DFT results

## BeZnGe2As4 [I-42m]
optPBE-vdW results
enthalpy of formation: -0.16 eV per atom

## ordered Ba0.5Sr0.5Bi2O4 [Cm, No. 8]
LDA results
remark: doubtful: it includes the strain energy of another functional's geometry
enthalpy of formation: -1.94 eV per atom

## InSb3Al4N8 [R3m, No. 160], on the lattice of InGa3Al4N8
PBEsol results
average DOS within approximately ±0.4 eV of the Fermi level: 0.195 states/eV per atom

## Mg5VO6 [C2/m]
PBEsol+DMFT results
largest long-lived d-shell local moment in the paramagnetic state: 2.922 μ_B
largest unscreened (instantaneous) d-shell local moment: 2.994 μ_B

## CeNi3B2 [P6/mmm, No. 191]
PET-OMat-S (machine-learned potential) results
enthalpy of formation: -0.37 eV per atom

## hexagonal diamond Si [P63/mmc], +2.25% shear strain between [0001] and [1-100]
LDA results
strain energy: 1.514 meV/atom
τ: 1.099 GPa

## TaC [Cmcm]
TM results
enthalpy of formation: -0.32 eV per atom
expt.: TaC (Fm-3m): formation enthalpy -144.63 kJ/mol (298 K)

## NaGaTe2 [P-4m2, No. 115], +0.5% biaxial strain in the (001) plane
HLE17 results
calculated band gap: 0.78 eV